Calculated properties

When the reaction O-SiMe3* + Zr(NMe2)4 → O-Zr(NMe2)3* + SiMe3(NMe2) (inhibitor's displacement; following O-H* + SiMe3(NMe2) → O-SiMe3* + HNMe2; the grafted Si is bonded to one O of the surface) on OH-terminated α-cristobalite SiO₂(101), 4.9 single SiOH/nm² (surface cell area 1.63 nm²) is calculated with r2SCAN+rVV10 (remark: not checked against measurements; other bonds change too), the reaction energy ΔE, separated reactants → separated products is -2.03 eV and the energy of reaction from isolated reactants to adsorbed products, before any product desorbs is -1.38 eV. We ran HSE06 hybrid DFT on Tc replacing Ti (Tc_Ti) in rutile titanium dioxide in P4₂/mnm (charge -1, spin 1, about D2h symmetry, nucleus: Ti with 6 O at 1.92 to 1.98 Å, 3.6 Å from the atom with the most spin, mean of 4 alike) (remark: hardly checked against measurements for such a metal; the orbital term is left out, and may be large) and found that its dipolar hyperfine constant T for ⁴⁷Ti (A∥ = a_iso + 2T) is 0.09 MHz.